Calculated properties

crystal, space group, system, theory, result, measured
zinc-blende gallium(III) nitride, -, -, HSE06+D3, net magnetic moment μ 0.00 Bohr magnetons per atom, -
InTh3Te2, Cmcm, -, r²SCAN+rVV10, net magnetic moment μ 0.00 Bohr magnetons per atom, -
CdGa32Al3N36, P3m1, neutral N vacancy defect (Vac_N), r2SCAN, vacancy-induced Δμ_tot -0.84 μB, -
HfNi6Pt4ZnAl8, I4/mmm, -, PBEsol, net magnetic moment μ 0.00 Bohr magnetons per atom, -
Ca3TbAu2As4 (0001), R-3m, -, r2SCAN, surface energy 0.98 J m-2, -
Ag2In2SF6, Fd-3m, -, HSE06, computed direct band gap 0.97 eV; computed band gap with SOC 0.88 eV, -
TiW2N3, P-62c, -, r2SCAN, net magnetic moment μ 0.00 Bohr magnetons per atom, -
Ba6Si2O9S, Fm-3m, -, r2SCAN, heat of formation -3.00 eV atom⁻¹, -
AlTeI (010), Pnma, -, r2SCAN, surface energy 0.03 J m-2, -
Cs2Rb3Sr2Ta2O8F3, C2, -, r2SCAN, heat of formation -2.93 eV atom⁻¹, -
Sr16Co7PdMo8O48, P-1, transition: Curie, r²SCAN+U fit to orders, θCW (fit to energies of magnetic configurations) -37 K, -
NiW2O6, P42/mnm, -, r²SCAN+U, η_OER 1.83 V; reaction free energy of the OH* → O* step 0.07 eV; ΔG_OH* -0.60 eV; absolute deviation of the OH* → O* reaction free energy from 1.6 eV 1.53 eV, -
Sc2Pt2SnTe, P-4m2, -, r²SCAN+rVV10, crystal density 9.41 g/cm3; formation energy ΔEcp relative to the most competing phases -1 meV/atom; energy of cohesion 5.64 eV atom⁻¹, -
CsAs3O6, P21, -, HSE06, volume per atom 22.4 A^3/atom, -
NiPt2Ag, R-3m, -, r2SCAN, net magnetic moment μ 0.00 Bohr magnetons per atom, -
Zn2Mn3O8, P4332, -, HSE06, volume per atom 10.5 A^3/atom, -
monocalcium aluminate, Fd-3m, -, r2SCAN, heat of formation -3.18 eV atom⁻¹, CaAl2O4 (P21/c): formation enthalpy = -2321.3 kJ/mol (298 K)
KBa6TaSi6F42, R-3, (41-50) surface, r2SCAN, surface energy 0.28 J m-2, -
Os4ZnGa6Si, P2, -, r2SCAN, crystal density 12.69 g/cm3; formation energy ΔEcp relative to the most competing phases 78 meV/atom; energy of cohesion 4.83 eV atom⁻¹, -
Sc7ZrV7O29(CO3), Cm, -, HSE06, net magnetic moment μ 0.00 Bohr magnetons per atom, -
Sr7PbCu16O24, Pmmm, -, r²SCAN+U, max. atomic moment 0.59 μB; magnetization 0.00 T; energy advantage of parallel spin alignment over the best alternative arrangement -167 meV per magnetic atom, -
ordered Cu3Te1.5S0.5, R3c, -, r²SCAN+rVV10, crystal density 7.13 g/cm3; formation energy ΔEcp relative to the most competing phases 57 meV/atom; energy of cohesion 3.60 eV atom⁻¹; density of states at the Fermi energy 0.32 per eV per atom, -
CrHf2N4, Pbam, -, r2SCAN, shear modulus G 127 GPa; Young's modulus E 326 GPa, -
YAgTe2, P3m1, "element: Ag, temperature: 600, vacancies: 0", "PET-MAD corrected by r²SCAN+rVV10, by classical dynamics", "log₁₀ D*_Ag (600 K, perfect crystal, value or upper limit) -5.27 log₁₀ of cm²/s; log₁₀ Ag-ion conductivity (or upper bound) of the defect-free crystal at 600 K from MD with a DFT-corrected potential -0.77 S/cm; activation energy of silver self-diffusion in the defect-free crystal from molecular dynamics with a DFT-corrected interatomic potential 0.21 eV", -
PbThO4, Pca21, -, HSE06+D3, computed band gap Eg 2.24 eV, -
Ag2SeO4, Fddd, (111) surface, r2SCAN, surface energy 0.30 J m-2, -
barium hexafluoroiridate(IV), R-3, -, HSE06, computed direct band gap 2.18 eV; crystal density 6.14 g/cm3; formation energy ΔEcp relative to the most competing phases -99 meV/atom, -
Ni21Cd2In4SbN7, P4/mmm, -, r2SCAN, heat of formation -0.10 eV atom⁻¹, -
Nb2PSe2, P63/mmc, -, r2SCAN, volume per atom 19.8 A^3/atom, -
tristrontium tungstate, R-3, -, r2SCAN, volume per atom 16.0 A^3/atom, -
Cu3Zr8N12 (0001), R-3m, -, PBEsol, surface energy 0.77 J m-2, -
Bi2TiWO8, P2221, -, r2SCAN, net magnetic moment μ 0.00 Bohr magnetons per atom, -